the gas-phase dissociative electron attachment e⁻ + SiH2(NEtMe) → SiH(NEtMe) + H⁻ by B2GP-PLYP-D3(BJ)//ωB97X-D3(BJ) (remark: not checked against measurements) -> thermochemical threshold E_th(0 K) 1.62 eV
slab of Ge(110) whose top-layer atoms are each capped with one H, etch step (*Ge)(*GeH)GeF2 + HF(g) → (*Ge)GeF3 + *GeH2 (HF breaking the Ge-Ge chain bond; once the site has reacted with 1 HF), 1.36 nm² cell by transition-state theory on HSE06-D3(BJ)//r2SCAN+rVV10 (remark: r2SCAN+rVV10 missed its lab check on barriers) -> log₁₀ of the barrier-crossing rate (s⁻¹ per free site) from the gas phase at 25 °C and 1 Torr -20.1, log₁₀ of the barrier-crossing rate (s⁻¹ per free site) from the gas phase at 250 °C and 1 Torr -10.4, log₁₀ of the barrier-crossing rate (s⁻¹ per free site) from the gas phase at 600 °C and 1 Torr -5.1, base-10 logarithm of the first-order rate constant in s⁻¹ for reaction of the adsorbed reactant at 25 °C -15.3, base-10 logarithm of the first-order rate constant in s⁻¹ for reaction of the adsorbed reactant at 250 °C -3.6, base-10 logarithm of the first-order rate constant in s⁻¹ for reaction of the adsorbed reactant at 600 °C 2.6
gaseous NbFCl2, name: dichlorofluoroniobium by ωB97X-D3(BJ) -> Hirshfeld partial charge on niobium 0.69 e, Hirshfeld partial charge on fluorine -0.24 e, Hirshfeld charge on each Cl atom -0.23 e, Hirshfeld N_α − N_β for the Nb atom 1.83, Hirshfeld N_α − N_β for the F atom 0.01, Hirshfeld spin population ρ_spin of each Cl 0.08
OH-terminated amorphous Al2O3 (7.2 OH nm⁻²), reaction O-H* + MoCl5 → O-MoCl4* + HCl at a full inhibitor layer of ethanethiol (bound by EtSH + OH* → C2H5S* + H2O; 4.5 per nm²), 1.11 nm² cell, gas at 10 Pa by transition-state theory on optB88-vdW//r2SCAN+rVV10 (remark: not checked against measurements; an unconfirmed saddle; one patch of a glass that a learned potential made; the slab has a lower form; with estimated vibrations) -> decadic logarithm of the rate coefficient in s⁻¹ for reaction out of the adsorbed state at 400 °C -3.3
reaction CH3CHCHC* → CH2CHCHC* + H* on Si-terminated ZrSi2(021) (axes c < a < b) by optB88-vdW//rev-vdW-DF2 (remark: not checked against measurements) -> energy change of the surface reaction, each species adsorbed on its own -0.11 eV
Mo(110), with half a layer of O in threefold hollows (2×1), surface Mo atom (bonded to H, O and 10 Mo; 1.1 Å below the adsorbate-free surface's top heavy atom) beside reacted HF (split into F (on Mo) and H (on Mo)), coverage 0.89 per nm² by PBEsol ΔSCF on r2SCAN+rVV10 geometries (remark: its lab check passed, but had no case like this; other products may be lower) -> Mo 3d5/2 BE (vs. E_F, one-point calibration to experiment) 228.06 eV, Mo 3d5/2 core-level shift with respect to the substrate line 0.16 eV
OH-terminated amorphous InGaZnO4 (6.9 OH nm⁻²), MoO2Cl2 adsorbed on a full inhibitor layer of (dimethylamino)trimethylsilane (bound by SiMe3(NMe2) + H* → SiC3H9* + C2H7N; 3.4 per nm²), 1.16 nm² cell by optB88-vdW//r2SCAN+rVV10 (remark: not checked against measurements; one patch of a glass that a learned potential made; the slab has a lower form) -> molecular adsorption energy (negative if bound) -0.41 eV
an extra Li atom in hydrogenated amorphous silicon carbonitride (SiCN:H) with 21% H, charge +1, mean over cells by PBEsol on r2SCAN geometries (remark: not checked against measurements; the glass is a bond-switching model; the guest binds to a flaw of the glass in some cells) -> migration barrier over 10 Å from the lowest-energy site 1.31 eV
non-crystalline SiO2, reaction Si-O + H2 → Si-H + H-O of one molecule with one Si-O bond, at one 1.63 Å bond picked as typical, with the attacked Si bonded to 4 O, and the leaving O to 2 Si at an angle of 142° to the bond by transition-state theory on r2SCAN+rVV10 (remark: not checked against measurements; a learned potential made the glass; no tunnelling or back reaction) -> log10 of the pre-exponential factor in s⁻¹ at 25 °C, including the zero-point contribution 9.2, lg k at 400 °C (rate constant k in s⁻¹, reactant molecule already beside the bond) -11.7, log10 of the number of reactions per bond per second at 400 °C when equilibrated with the gas at 1 bar -14.0, log10 of the pre-exponential factor in s⁻¹ at 400 °C, including the zero-point contribution 9.2, lg k at 900 °C (rate constant k in s⁻¹, reactant molecule already beside the bond) -2.9, log10 of the number of reactions per bond per second at 900 °C when equilibrated with the gas at 1 bar -5.2
clean W(110) surface, isopropoxodimethylaluminium adsorbed on a full inhibitor layer of acetic acid (bound by AcOH → C2H3O2* + ½ H2; 7.4 per nm²), 1.48 nm² cell by r2SCAN+rVV10 (remark: not checked against measurements) -> molecular adsorption energy (negative if bound) -1.51 eV
Sn(NMe2)4 adsorbed on bare RuAl(110), coverage 1.00 per nm², intact by rev-vdW-DF2 (remark: the same calculation in r2SCAN+rVV10 missed its lab check; partly dissociated, with a bond stretched by over 18%; at best metastable, as a reacted form is lower in r2SCAN+rVV10) -> adsorption energy, defined as E(adsorbate/surface) − E(surface) − E(free adsorbate) -2.98 eV
CHCHCHC adsorbed on Al-terminated γ-TiAl(110) by r2SCAN+rVV10//rev-vdW-DF2 (remark: the same calculation in rev-vdW-DF2 missed its lab check; the slab's lower magnetic state isn't used) -> formation energy referenced to gas-phase CH4 and H2 4.31 eV
gas-phase reaction Zn(C2H5)(hfac) → Zn(C2H5) + hfac, hfac: hexafluoroacetylacetonate by rev-vdW-DF2//PBE0-D3(BJ) (remark: not checked against measurements) -> enthalpy of reaction at 298 K 404.8 kJ/mol
VN (P-6m2), dissolved Al, rich limits set by the pure elements or spontaneous vacancies, ignoring other compounds by PBEsol on r2SCAN geometries (remark: the same calculation in r2SCAN missed its lab check; a structure wasn't relaxed in its final electronic state; this route is in doubt) -> activation energy for V-vacancy-mediated diffusion at equilibrium under V-rich conditions, referenced to the most stable site 7.01 eV, activation energy for N-vacancy-mediated diffusion at equilibrium under V-rich conditions, referenced to the most stable site 7.86 eV, activation energy for V-vacancy-mediated diffusion at equilibrium under N-rich conditions, referenced to the most stable site 4.25 eV, activation energy for N-vacancy-mediated diffusion at equilibrium under N-rich conditions, referenced to the most stable site 16.13 eV
Pbcn ZrO2 (111) slab in vacuum (2 cation layers), indexed on a 5.0 × 5.6 × 5.2 Å cell, bare by one-shot HSE06 on r2SCAN+rVV10 orbitals and geometries (remark: not checked against measurements; the Pbcn crystal isn't quite a minimum; it may have no barrier to the lower form; only metastable) -> specific surface energy (mean of both faces) 1.19 J/m2, E_rel (reference: bulk monoclinic P21/c) 1004.8 meV per cation
gas-phase dissociation Mo(MeCp)(CO)2(NO) → Mo(CO)2(NO) + MeCp by PBE0-D3(BJ)//ωB97X-D3(BJ) (remark: not checked against measurements; the double hybrid and the other functionals disagree) -> D_0 4.90 eV
clean anatase TiO2(101), surface Ti atom (bonded to 5 O, and to O of the adsorbate; 0.5 Å below the adsorbate-free surface's top heavy atom) beside the adsorbed product of the step MoO2Cl* → MoO2* + Cl* (earlier: MoO2Cl2 dissociates at its bond to Cl), coverage 0.86 per nm² by r2SCAN ΔSCF on r2SCAN+rVV10 geometries (remark: its lab check passed, but had no case like this; its calibration, in a metal, may not carry over; the product may have lower forms; less sure for a transition metal in a compound) -> Ti 2p3/2 binding energy (referenced to the vacuum level of the adsorbate-free surface, calibrated to one measured line) 463.33 eV
unsupported (011) nanosheet comprising 8 cationic layers of orthorhombic Pca21-HfO2, polar axis c, with 1 HCl taken up on each face per 37 Å² cell by r2SCAN on r2SCAN+rVV10 geometries (remark: not checked against measurements) -> bulk energy of the parent phase with respect to monoclinic P21/c bulk 61.7 meV per cation
amorphous In-Ga-Zn oxide (In:Ga:Zn = 2:1:3), O vacancy (charge +1; the missing O was bonded to 3 In and 1 Zn; nearest metals Zn at 1.9 Å, In at 2.1 Å, In at 2.6 Å, In at 2.6 Å and In at 3.2 Å) by HSE06 on r2SCAN geometries (remark: not checked against measurements; a learned potential made the glass; it may ionize in a larger cell; this form is never the stable one in HSE06) -> overall ESR hyperfine broadening from In, Ga and H nuclei (standard deviation σ) 143.6 mT, overall ESR hyperfine broadening from In, Ga and H nuclei (standard deviation σ, single dominant nucleus excluded) 9.4 mT, spin delocalization (participation ratio, fraction of the ~160-atom cell) 0.052
unsupported (011) nanosheet comprising 8 cationic layers of orthorhombic Pca21-Hf0.5Zr0.5O2, polar axis c, Hf and Zr in alternate planes, bare, faces named by its polarization as cut by r2SCAN+rVV10 (remark: not checked against measurements; the film left that phase as it relaxed, and what it became depends on the search) -> mean Bader charge of the cations in cation layer 7 from the face the polarization points toward 2.64 e, mean Bader charge of the cations in cation layer 8 from the face the polarization points toward 2.61 e
GaN(10-10) (clean surface), C atom (in C2H3O2; bonded to 2 O and C) of reacted acetic acid (split into C2H3O2 (on Ga) and H (on N)), coverage 1.01 per nm² by r2SCAN ΔSCF on r2SCAN+rVV10 geometries (remark: not checked against measurements; other products may be lower; less sure, as electrons probably drifted into a level that the hole pulls down) -> C 1s binding energy shift relative to C bonded to 2 O and C in gas-phase AcOH -1.63 eV, final-state contribution to the C 1s core-level shift relative to C bonded to 2 O and C in gas-phase AcOH -2.70 eV
*TaBr3 → *TaBr2 + *Br on Al3Ta(110) (Al-terminated) by rev-vdW-DF2 (remark: this method missed its lab check) -> forward activation barrier from the adsorbed reactant 0.29 eV
the reaction chain-C6* → 2 CCC* on Ni-terminated δ-Ni2Si(100) (axes b < a < c), chain-C6: a chain of bare carbon atoms by optB88-vdW//rev-vdW-DF2 (remark: not checked against measurements) -> energy change of the surface reaction, each species adsorbed on its own 1.31 eV
aqueous conversion of [FeCl2(OH)(H2O)]⁻ (distorted tetrahedral, quintet) to [FeCl2(OH)]⁻ (trigonal planar, quintet), balanced by liquid water by ωB97M-V/SMD//B3LYP-D4 with no outer waters (remark: not checked against measurements) -> ΔG°(25 °C) 7.3 kJ/mol
monoclinic Al7ScN8 (Cm), Sn_Al, an ordered alloy, on the 2a site with 4 N neighbours at a mean 1.91 Å by hybrid DFT (HSE06) (remark: the host's gap may be too narrow; this method missed its lab check) -> trap level E_t − E_v (−1/+1) 4.18 eV, trap depth E_c − E_t (−1/+1) 1.20 eV
an isolated pair of neutral Se and Rb atoms, lowest electronic state found, positive if the Rb end is positive by scalar-relativistic r2SCAN -> dipole moment at a separation of 1.3 Å 0.41 D, dipole moment at a separation of 1.4 Å 0.42 D, dipole moment at a separation of 1.5 Å 0.02 D, dipole moment at a separation of 1.6 Å -1.18 D, dipole moment at a separation of 1.8 Å 3.14 D, dipole moment at a separation of 2 Å 5.54 D
an isolated pair of neutral Mg and S atoms, lowest electronic state found, head-on collision, by centre-of-mass energy by scalar-relativistic CCSD(T) (remark: not checked against measurements) -> distance of closest approach at 1000 eV 0.3882 Å, distance of closest approach at 3000 eV 0.2365 Å
Si-terminated (0001) surface of 4H-SiC with one hydrogen atom adsorbed on each terminal Si, Hf atom (in C6H18HfN3; bonded to 3 N, and to Si of the surface) of the adsorbed product of the step Si-H* + Hf(NMe2)4 → Si-Hf(NMe2)3* + HNMe2, coverage 1.02 per nm² by r2SCAN on r2SCAN+rVV10 geometries (remark: the product may have lower forms) -> ground-state q_Bader(Hf) 2.16 e, QTAIM charge of Hf in the presence of the core hole, including the hole's charge 1.98 e, increase in the adsorbate's Bader electron population with the core hole (an overestimate of the charge transfer) 0.42
the reaction CH3CH(CH3)NCHCNC(CH2)CH3* → CH3CH(CH3)NCHC* + CH3C(CH2)N* on Si-terminated NiSi2(111) by harmonic transition-state theory on rev-vdW-DF2 (remark: this method missed its lab check on barriers) -> base-10 logarithm of the forward reaction rate constant in s⁻¹ at 200 °C 2.7, base-10 logarithm of the forward reaction rate constant in s⁻¹ at 300 °C 4.5, base-10 logarithm of the forward reaction rate constant in s⁻¹ at 400 °C 5.8, log10 of the reverse rate constant in s⁻¹ at 300 °C, per site at unit coverages 3.7
bare Cu(111), reaction [C4H10O3P]* + HfCp(NMe2)3 → NMe2* + [C4H10O3P]Hf(C5H5)(NMe2)2* (HfCp(NMe2)3 = (cyclopentadienyl)tris(dimethylamido)hafnium) at a full inhibitor layer of butylphosphonic acid (bound by BuPO3H2 → PC4H10O3* + ½ H2; 5.4 per nm²), 1.48 nm² cell by optB88-vdW//r2SCAN+rVV10 (remark: not checked against measurements; a product has no bond to the surface, and might desorb; a surface atom is drawn up, over an unknown barrier) -> ΔE_rxn (separated reactants → adsorbed products) -0.18 eV
wurtzite ZnO, 180° DW, (10-10) wall plane, V_O at the wall, the zigzag inversion boundary IDB*, charge +2, one defect per 201 Å² of wall, wall moving held flat by HSE06 on r2SCAN+rVV10 geometries (remark: not checked against measurements) -> clean-wall barrier for an equal wall area 2.872 eV
electron-attachment-induced dissociation of gaseous NiBr into Ni⁻ and a neutral bromine atom by r2SCAN-D4//ωB97X-D3(BJ) (remark: not checked against measurements; includes a large, rough spin-orbit shift) -> thermochemical threshold E_th(0 K) 2.36 eV